At the r2SCAN+rVV10 level, KYCuS3 (space group P21/m) shows a ΔEf of -1.48 eV/atom. According to r2SCAN meta-GGA, Y3Ga2 (space group P4/mbm, no. 127) has a free-carrier plasma energy without interband screening of 2.20 eV, a minimum unscreened plasma energy over polarizations of 1.95 eV, a lowest plasmon energy ħω_pl of 13.32 eV, a plasmonic quality factor −ε1/ε2 at 633 nm of 0.65, a solar absorptivity of the opaque material of 44 % and a luminous transmittance T_lum for a 10 nm thin film of 44 %.